First-principles data

## Sr4TiMo3O12 [P2/m, #10]
r²SCAN+U results
magnetic moment: 0.00 μ_B/atom

## ZrCo2Ga5 [I4/mmm, #139]
r²SCAN results
magnetic moment: 0.10 μ_B/atom

## LiFe3Cl9 [Cc, #9]
r²SCAN+U+rVV10 results
magnetic moment: 0.00 μ_B/atom

## C8H4Cl12CuN6 [P-1, #2]
r²SCAN+rVV10 results
magnetic moment: 0.03 μ_B/atom

## C30H26MnN4O4S2 [P-1]
r²SCAN+rVV10 results
magnetic moment: 0.07 μ_B/atom

## BaSrScO4 [I4mm, #107]
r²SCAN results
magnetic moment: 0.14 μ_B/atom

## GdYbSe3 [Cmcm, #63]
r²SCAN+rVV10 results
magnetic moment: 0.00 μ_B/atom

## K3MoCl6 [P21/c]
r²SCAN+U+rVV10 results
magnetic moment: 0.00 μ_B/atom